DFT results

Ce-doped wurtzite Zn0.67Mg0.33O with Ce on 4.17% of cation sites and charge-compensating vacancies on 4.17% of cation sites, stress-free, one quasi-random Zn28Mg16Ce2O48 cell, uniform polarization reversal through the layered hexagonal structure | DFT-LDA (remark: the same calculation in r2SCAN+rVV10 missed its lab check; real films switch at far lower fields) | ideal coercive field from the steepest point of the switching energy profile, forward 7.7 MV/cm | intrinsic coercive field from the maximum slope of the switching path, backward 10.2 MV/cm
HfO2 (polar orthorhombic Pca2₁) doped with Sr on 6.25% of the cation sublattice and charge-balanced by vacancies on 3.12% of O sites, (111) film at 0% biaxial strain, one quasi-random Hf30Sr2O62 cell, uniform polarization reversal with oxygen crossing the cation planes, through Pbcm | DFT (PBEsol) (remark: the same calculation in r2SCAN+rVV10 missed its lab check; real films switch at far lower fields) | ideal coercive field from the steepest point of the switching energy profile, forward 19.4 MV/cm | intrinsic coercive field from the maximum slope of the switching path, backward 18.4 MV/cm